Simulation summary

Q: What does r2SCAN give for an O atom (bonded to 2 In and 2 Zn; 3.22 Å from the defect) at interstitial H (charge -1; as H on metal; nearest metals Ga at 1.6 Å, Ga at 2.2 Å, In at 2.2 Å, Ga at 2.8 Å and Zn at 3.0 Å) in InGaZnO₄ (amorphous, quench rate = 270 K/ps) (remark: not checked against measurements; a learned potential made the glass; usually not the lowest form at this charge; without the cell's charged background, about 0.2 eV higher per unit of positive charge; with the core hole its sign may differ)?
A: The initial-state contribution to the O 1s binding energy shift from the average over O atoms in the defect-free film is -0.41 eV and the O 1s binding energy shift in the initial-state approximation, relative to the same atom without the defect is 0.27 eV.

Task: estimate the r2SCAN result for an O atom (bonded to 1 Ga and 2 Zn; to 1 Ga and 3 Zn without the defect; 3.37 Å from the defect) at an O vacancy (charge +2; the missing O was bonded to 1 In and 3 Zn; nearest metals Zn at 2.0 Å, Zn at 2.3 Å, In at 2.4 Å, Zn at 2.6 Å and Zn at 3.3 Å) in amorphous 1:1:4 indium-gallium-zinc oxide (remark: not checked against measurements; a learned potential made the glass; without the cell's charged background, about 0.2 eV higher per unit of positive charge; with the core hole its sign may differ).
Answer: initial-state contribution to the O 1s binding energy shift from the average over O atoms in the defect-free film -0.13 eV and O 1s binding energy shift in the initial-state approximation, relative to the same atom without the defect -0.33 eV